Computed values

| crystal | symmetry | functional | B0 [GPa] | measured |
|---|---|---|---|---|
| ScSiS3 | R-3 | r2SCAN+rVV10 | 36 | - |
| ordered LiSrSb0.75As0.25 | Pm | r2SCAN meta-GGA | 37 | - |
| BaZn3(NH2)3F5 | P1 | r2SCAN meta-GGA | 21 | - |
| CsNaCa2Re2O10 | P4/nmm | DFT (PBEsol) | 39 | - |
| Ti7Al3B20 | P6/mmm | r2SCAN meta-GGA | 236 | - |
| Na3Ti14N18 | C2/m | r2SCAN meta-GGA | 224 | - |
| Co9Ge4B2 | I-42m | r2SCAN meta-GGA | 207 | - |
| Zr4AlC2 | Cmcm | r2SCAN meta-GGA | 152 | - |
| beta-MnO2 | P42/mnm | r2SCAN+U | 250 | bulk modulus = 260 GPa (pyrolusite, isothermal) |
| CsZr2(AsO4)3 | R-3c | r2SCAN+rVV10 | 87 | - |
| LaZr3C2N2 | R-3m | r2SCAN meta-GGA | 209 | - |
| V3W2Bi2 | I4/mmm | r2SCAN meta-GGA | 72 | - |
| Ni2FeSb | P4/nmm | r2SCAN meta-GGA | 58 | - |
| TiTcSi | P-62m | r2SCAN meta-GGA | 218 | - |
| Ir5Al4Si2 | P-3m1 | r2SCAN meta-GGA | 233 | - |
| Sc2As | I4/mmm | r2SCAN meta-GGA | 86 | - |